First-principles data

DFT-PBEsol predicts that the band of the symmetric C-H stretch of CH3 bonded to C (one mode per cell) at the reacting site after the step Pt(MeCp)Me3 → Pt(MeCp)Me2* + Me* on pristine Mo(110) (1.1 nm² cell) (remark: not checked against measurements; other bonds also changed, which the equation doesn't show; the product may have lower forms) has a per-cell infrared absorption intensity for light polarized normal to the surface of 18 km/mol.
DFT-PBEsol gives the band of the O-H stretch of OH bonded to Si (one mode per cell) at the reacting site after the step H2O(g) → OH* + H* (at the two atoms of one dimer (bare Si and bare Ge)) on clean Si(001)-(2×1) surface (2.4 nm² cell) (remark: not checked against measurements; the product may have lower forms; rough, from few k-points) an IR intensity per cell summed over both in-plane directions of 100 km/mol.